DFT results

Calculations on W on Hf's site next to a vacancy of Hf in monoclinic HfO2 (P21/c) (charge -1, spin 1/2, about C1 symmetry, nucleus: Hf with 7 O at 2.04 to 2.26 Å, 4.28 Å from the atom with the most spin) with hybrid DFT (HSE06) (remark: this charge is never the stable one; the isotropic part lacks core polarization) yield an isotropic hyperfine coupling constant of ¹⁷⁷Hf of 1.73 MHz and a dipolar ¹⁷⁷Hf hyperfine coupling constant T (A∥ = a<sub>iso</sub> + 2T) of 0.38 MHz.